Simulation summary

PBEsol predicts that Si: the Si(001) surface with 1 B, 1 P, 1 Si and 1 H added, structure 253c9a has an energy from the start of -2.53 eV.